We ran PBEsol on substitutional Se on the Te site in beta-Ag₂Te (P2₁/c, no. 14) (1 of 8 replaced) and found that its calculated HOMO-LUMO gap is 0.000 eV. When Ga substituting for Si in Ta2Si (Ibam) (under -1% of biaxial strain in the (100) plane, 1 in 8) is calculated with r²SCAN, the substitutional energy is 1.0 eV. We ran r²SCAN on substitutional N on the C site (next to 1 Nb and 3 Si) in C₂NbSi (P6₃mc, no. 186) (1 of 16 replaced) and found that its substitutional energy is -1.0 eV. We ran PBE+D3 on MgGeN2 (P3m1) (under +1.6% of biaxial strain in the (0001) plane (on the ordered crystal's own axes)) and found that its calculated HOMO-LUMO gap is 0.166 eV. We ran PBEsol on N₆Nb₃Ta₂Zr (Pm, no. 6) and found that its cell volume per atom is 11 Å3/atom. We ran PBEsol on CHfN₂Ti₂ (Imm2, no. 44) and found that its cell length a is 3.080 Å, its cell length b is 4.337 Å, its c-axis length is 9.247 Å, its volumetric mass density is 8.448 g/cm3, its mean distance to the closest neighbouring atom is 2.134 Å and its shortest interatomic distance is 2.109 Å. We ran HSE06 on AlGaNP (P3m1, no. 156) (ε_biaxial = -1%, strain plane (0001) in the ordered-cell basis) and found that its calculated HOMO-LUMO gap is 0.114 eV. We ran SevenNet-l3i5 (machine-learned potential) on a neutral Ge vacancy (site 3 of 4) in Ge₄SiSn₃ (P3m1, no. 156) (32-atom cell, chemical potentials of the pure elements) and found that its formation energy is 1.0 eV. When a neutral Si vacancy in Ge₅Si (P3̄m1, no. 164) (supercell of 36 atoms) is calculated with PBEsol (remark: doubtful), the net spin magnetic moment per cell is 0.399 μ_B and the max. atomic spin moment m_s is 0.029 μ_B. When O₆Sr₂TiZr (I4/m, no. 87) is calculated with PBEsol, the calculated E_g is 2.5 eV. When Sc2GeSiO7 (Cm) is calculated with PBEsol, the formation energy per atom is -3.0 eV/atom. We ran PBE on a freestanding sheet of HfSe₄V (P2/m, no. 10) (1L) and found that its electron work function is 5.3 eV. When HfGeSn2O8 (I-4m2) is calculated with MACE-MPA-0+D3(BJ) (machine-learned potential), the cell volume per atom is 13 Å3/atom. When the (100) surface of MgSb2 (P21/m) (9.1 Å film) is calculated with PBE, the DOS near E_F (about ±0.2 eV) is 0.431 states/eV per atom. We ran PBEsol on the (0001) facet of alpha2-AlTi₃ (11.5 Å thick film) and found that its electron work function is 4.3 eV. When the (010) surface of SnGeSiN4 (P21/m) (7.8 Å film) is calculated with LDA, the EA is 5.7 eV.